{"formula": "hexagonal BN", "case": "Fe on the B site (Fe_{B})", "xc": "HSE06", "shortest Fe–N bond length, q = +1 [Å]": 1.74, "off-centre displacement of the Fe atom at charge +1 [Å]": 0.97, "shortest Fe–N bond length, q = 0 [Å]": 1.83, "off-centre displacement of the Fe atom at charge 0 [Å]": 1.04, "shortest Fe–N bond length, q = -1 [Å]": 1.87, "off-centre displacement of the Fe atom at charge -1 [Å]": 1.20}